When Mg on Si's site next to vanadium (V, which isn't a vacancy) on Si's site in 4H-SiC in P63mc (4H polytype, charge 0, spin 1/2, on the hexagonal site of Si and the quasi-cubic site of Si, about C1 symmetry, nucleus: V with 4 C at 1.82 to 1.94 Å, part of the defect, 4.98 Å from the atom with the most spin) is calculated with r2SCAN on HSE06 geometries (remark: not checked against measurements), the ⁵¹V quadrupolar coupling constant is 3.30 MHz. We ran ωB97M-V//ωB97X-D3(BJ) on the gas-phase adduct of Nb(NH2)2F3 with NH3 preceding protonolysis to Nb(NH2)3F2 and HF (singlet) (remark: not checked against measurements) and found that its enthalpy at 298 K with respect to the infinitely separated reactants is -76.7 kJ/mol. We ran HSE on the N–vacancy pair (NGe–VGe) in Ge (in its lowest form at each charge) (remark: the spin is unsure) and found that its lowest principal elastic dipole moment at charge -1 and EF = Ev (positive sign: defect expands the lattice) is -21.9 eV, its middle of the three eigenvalues of the elastic dipole P, charge state q = -1, Fermi level pinned at the VBM, P > 0 for expansion is -21.9 eV and its P1 in the -1 charge state for EF = Ev (elastic dipole principal values ordered P1 ≥ P2 ≥ P3, positive for dilatation of the crystal) is -1.8 eV. We ran rev-vdW-DF2 on migration of atomic sulfur into the Rh(211) stepped surface (1.4 S atoms/nm², from its most stable site on the surface to that up to 2.15 Å deep) (remark: not checked against measurements; rough, as the saddle is mainly a motion of other atoms; the saddle leads to a state with a displaced host atom) and found that its zero-point energy (ZPE) contribution to the activation barrier is 0 eV and its frequency prefactor evaluated at 300 °C is 3.1e+12 s⁻¹. We ran r²SCAN on the complex formed by a Sn substitutional and a native C interstitial (Sn_C–C_i) in cubic diamond (C) (charge -2, Cs symmetry, local vibrational mode: the 6th highest of 6 found about its light atoms, mostly of atoms other than the defect's C) (remark: the defect has a further local mode, which wasn't calculated) and found that its fraction of the mode's kinetic energy on one C atom 1.38 Å from the defect C atom is 0.17, its mode kinetic energy fraction on the top contributor of 6 nearby C atoms is 0.16, its mode kinetic energy fraction on the 2nd-largest contributor of 6 nearby C atoms is 0.14, its fraction of the mode's kinetic energy on one C atom 1.32 Å from the defect C atom is 0.10, its fraction of the mode's kinetic energy on one C atom 1.37 Å from the defect C atom is 0.08 and its fractional contribution of a nearby carbon atom to the kinetic energy of the mode (3rd highest of 6 such contributions) is 0.04. We ran RPBE//r2SCAN+rVV10 on a β-Si3N4(10-10) slab, initially unpassivated, carrying adsorbed hydrogen at an areal density of 4.5 atoms/nm² (1.32 nm² cell) (remark: a rebuilt layer, which a real surface needn't reach) and found that its vacuum level shift relative to the unmodified surface, referenced to the electrostatic potential deep in the slab is -0.84 eV. We ran r2SCAN+rVV10 on polar orthorhombic (Pca21) HfO2 with Ca on 3.12% of the cation sites and Ta on 6.25% of the cation sites (stress-free, one quasi-random Hf29Ta2CaO64 cell) and found that its ECN of O is 3.4 and its average first-shell bond length of O is 2.125 Å. We ran DD-r2SCAN on F on O's site next to Ti on Zr's site in monoclinic ZrO2 in P21/c (in its lowest form at each charge) (remark: not checked against measurements) and found that its defect relaxation volume for q = 0 is -3.5 Å3. We ran r2SCAN with HSE06 band edges on a P substitutional on O (PO) in MgZnO2 in Pmc2_1, #26 (an ordered alloy, on the 2a site with 2 Mg + 2 Zn neighbours at a mean 1.98 Å) (remark: a charge may not be stable; a further charge may be stable; this method missed its lab check) and found that its most positive stable charge state is 7 e. When substitutionally Al-doped MgZnO2 (Pmc21, 12.5% of Mg sites, 2.6×10²¹ cm⁻³) (ordered alloy, periodic array of neutral dopants, at the undoped r2SCAN lattice, no spin-orbit coupling) is calculated with HSE06 on r2SCAN geometries (remark: this method missed its lab check), the EF − E_VBM is 5.205 eV, the energy upshift ΔE of the fundamental absorption edge is 1.389 eV, the optical m* for n-type carriers is 0.549 m_0 and the Drude plasma frequency is 2.58 eV. We ran optB88-vdW on rev-vdW-DF2 geometries on an ordered monolayer of the sulfonic acid C18H38O3S (R-SO3H → RSO3* + ½ H2, R = octadecyl) on bare Ag(111) (4.63 molecules per nm², 1 per cell) (remark: not checked against measurements; noisy by about 0.05 eV) and found that its φ (uncoated substrate) is 4.78 eV. When the band of the antisymmetric Si-C stretch of CH3 bonded to Si (mixed with the rock of CH3 bonded to Si; the lower in wavenumber of 2 such; one mode per cell) at the reacting site after the step SiMe2(NMe2)2 → SiMe2(NMe2)* + NMe2* on clean (0001) face of α-phase Al2O3 (1.4 nm² cell) is calculated with GGA-PBEsol (remark: not checked against measurements; other bonds also changed, which the equation doesn't show; the product may have lower forms), the IR intensity per cell from the dynamic dipole normal to the surface is 0.0 km/mol. When gaseous Se(OiPr)2 (name: diisopropoxoselenium) is calculated with G0W0@ωB97X-D3(BJ)//ωB97X-D3(BJ) (remark: not checked against measurements), the ionization energy of occupied level 17, counted from the highest, degenerate levels grouped is 21.6 eV, the ionization energy of occupied level 18, counted from the highest, degenerate levels grouped is 22.5 eV, the ionization energy of occupied level 19, counted from the highest, degenerate levels grouped is 24.6 eV, the ionization energy of occupied level 20, counted from the highest, degenerate levels grouped is 25.0 eV, the ionization energy of occupied level 21, counted from the highest, degenerate levels grouped is 30.7 eV and the ionization energy of occupied level 22, counted from the highest, degenerate levels grouped is 31.5 eV. When the etch step (*Si)3SiCl + NH3(g) → (*Si)3Si(NH2) + HCl(g) (NH3 replacing Cl) on (111) surface of silicon with every outermost atom terminated by a single chlorine atom (1.15 nm² cell) is calculated with r2SCAN+rVV10, the Δμ⊥ per cell (outward positive, post-step minus pre-step surface, any gas product gone) is 0.15 e Å. When a Zn atom (bonded to 4 O; 3.87 Å from the defect) at interstitial H (charge -1; as a hydroxyl; nearest metals Zn at 2.4 Å, Zn at 2.5 Å, Zn at 2.6 Å, Zn at 2.6 Å and Ga at 3.2 Å) in a-Ga-Zn-O (cation ratio Ga:Zn = 1:2) is calculated with HSE06 on r2SCAN geometries (remark: such values missed their lab check; a learned potential made the glass; metals trap two of the electrons, and in HSE06 such forms are almost never as stable as charge +1; includes a lasting rearrangement of the glass), the C_Q (e²qQ/h) of ⁶⁷Zn is 27.9 MHz. We ran HSE06 on r2SCAN geometries on an additional germanium atom in an a-C:H matrix with 36 atomic percent hydrogen (charge 0, mean over cells' lowest sites) (remark: not checked against measurements; the glass is a bond-switching model; the glass settled further in some cells) and found that its dissolution energy with respect to a free Ge atom is -1.64 eV.